PET-OMat-S (machine-learned potential) run on tetragonal WCo2Zn (P4/mmm, No. 123) finished: Voigt–Reuss–Hill shear modulus = 95.80 GPa, Hill Young's modulus E_H = 248.1 GPa, elastic constant C11 = 339.4 GPa, elastic constant C12 = 131.9 GPa, elastic constant C13 = 157.5 GPa, elastic constant C33 = 252.3 GPa
HSE06 run on monoclinic CsPF4 (C2, No. 5) finished: theoretical bandgap energy = 5.94 eV
r2SCAN run on Y2FeAu (P4/mmm), +1.5% biaxial strain in the (001) plane finished: average DOS within approximately ±0.2 eV of the Fermi level = 0.942 states/eV per atom, Fermi-surface average of v_F = 3.632 10⁵ m/s, spin polarization near E_F = -29.98 %, highest spin moment of any atom = 2.727 μ_B
PET-OMAD-S (machine-learned potential) run on In2Al2PSb3 (R3m) finished: elastic constant C44 = 19.56 GPa, Poisson's ratio (Hill) = 0.305, theoretical Vickers hardness (H_v, empirical model) = 3.413 GPa, speed of sound (longitudinal, polycrystalline) = 4.091 km/s, aggregate shear-wave velocity V_S = 2.168 km/s, Debye characteristic temperature from elastic data = 233.9 K
BEEF-vdW run on tetragonal Ti5CuNi2 (P4/mmm, No. 123) finished: average DOS within approximately ±0.4 eV of the Fermi level = 1.554 states/eV per atom
EAM (force field) run on FePt3Ni2 (P1), P1 order finished: mean atomic volume = 12.7 Å^3/atom
PBEsol run on cubic Mo3IrN (Pm-3m, No. 221), lattice parameters set to Cr3IrN values finished: mean nearest-neighbor separation = 2.041 Å, average distance from the Mo site to its 2 nearest neighbors = 1.885 Å
PBEsol run on Au5Sn4Bi (P3m1) finished: mean atomic volume = 23.6 Å^3/atom
r2SCAN run on monoclinic Pb2Se3 (C2/c, No. 15) (remark: doubtful: it relaxed to a cell whose proportions differ from the given one's by over 8%) finished: mean atomic volume = 29.0 Å^3/atom
MACE-MPA-0 (machine-learned potential) run on tetragonal MnFe2PtNi2 (P4mm, No. 99) finished: ΔE_f = -0.10 eV atom⁻¹
r2SCAN+D3(BJ) run on trigonal WMo2S2Se2Te2 (P3m1, No. 156), -2% (0001) biaxial strain finished: mean atomic volume = 21.0 Å^3/atom
BLYP run on TiMnRuAl (F-43m), spins parallel finished: highest spin moment of any atom = 1.890 μ_B
TASK run on hexagonal SnTe (P6_3/mmc, No. 194) finished: average DOS within approximately ±0.2 eV of the Fermi level = 0.085 states/eV per atom
r2SCAN+SOC run on trigonal Ta3WTi2C6 (P-3m1, No. 164) finished: average DOS within approximately ±0.4 eV of the Fermi level = 0.316 states/eV per atom
SevenNet-0 (machine-learned potential) run on tetragonal LaCoPdSb2 (P4/nmm, No. 129) (remark: without LO-TO splitting) finished: ω_max(Γ) = 233 cm⁻¹
AM05 run on monoclinic Na6CdSn2 (C2/m, No. 12) finished: mean atomic volume = 28.9 Å^3/atom
MS2 run on cubic LiLuNiPb (F-43m, No. 216), +1% (001) biaxial strain finished: theoretical bandgap energy = 0.34 eV
MS-PBEl run on orthorhombic TiRuCu (Cmcm, No. 63) finished: average DOS within approximately ±0.2 eV of the Fermi level = 0.572 states/eV per atom
PET-MAD-S 1.6 (machine-learned potential) run on orthorhombic RaAg2SiS4 (I222, No. 23) (remark: doubtful: it relaxed to a cell whose proportions differ from the given one's by over 8%) finished: ΔE_f = -1.07 eV atom⁻¹
MACE-MPA-0 (machine-learned potential) run on MgNbCo4Ga2 (P4/mmm) finished: lowest zone-center optical phonon frequency (negative if imaginary) = 124.0 cm⁻¹
r2SCAN run on post-perovskite MgGeO3, -2% (100) biaxial strain finished: cell parameter a = 2.825 Å, unit-cell parameter b = 9.149 Å, lattice constant c = 6.793 Å, crystal density = 5.483 g cm⁻³, mean nearest-neighbor separation = 1.912 Å, minimum first-shell distance around Ge = 1.863 Å; vs experiment: unstrained MgGeO3 (ilmenite, R-3): density 4.97 g/cm³
PET-OMat-S (machine-learned potential) run on tetragonal Ru8Ag (I4/mmm, No. 139) finished: ΔE_f = 0.53 eV atom⁻¹
LDA run on orthorhombic BaCuSn2 (Cmcm, No. 63) (remark: doubtful: it includes the strain energy of another functional's geometry) finished: ΔE_f = -0.51 eV atom⁻¹
SevenNet-l3i5 (machine-learned potential) run on trigonal Pb6IrO (P-31m, No. 162) (remark: without LO-TO splitting) finished: ω_max(Γ) = 187 cm⁻¹
r2SCAN+rVV10 run on triclinic PbSnTe2 (P1, No. 1) (remark: doubtful: it includes the strain energy of another functional's geometry) finished: ΔE_f = -0.35 eV atom⁻¹
PBEsol run on orthorhombic Ba4PI5 (Immm, No. 71) finished: theoretical bandgap energy = 1.40 eV
r2SCAN+rVV10 run on orthorhombic TaAu (Cmme, No. 67) (remark: doubtful: it includes the strain energy of another functional's geometry) finished: ΔE_f = -0.11 eV atom⁻¹
PET-OMat-S (machine-learned potential) run on cubic Ni2CuZn (Fm-3m, No. 225) finished: mean atomic volume = 11.6 Å^3/atom
EAM (force field) run on tetragonal CoNi5Cu4 (P4/mmm, No. 123), uniaxial strain ε = -0.8% along [100] finished: strain energy per atom = 0.483 meV per atom, longitudinal stress in uniaxial tension (+) or compression (−) = -1.741 GPa
PBEsol run on trigonal GaBP2 (P3m1, No. 156) finished: bulk elastic modulus = 110 GPa
HSE06 run on tetragonal LiAlSe2 (I-42d, No. 122) finished: cell parameter a = 5.863 Å, lattice constant c = 10.77 Å, crystal density = 3.442 g cm⁻³, mean nearest-neighbor separation = 2.434 Å, minimum first-shell distance around Li = 2.555 Å, largest Li–ligand distance in the first coordination shell = 2.555 Å
HSE06 run on orthorhombic ordered AlP0.5Sb0.5 (Ama2, No. 40) finished: ΔE_f = -0.44 eV atom⁻¹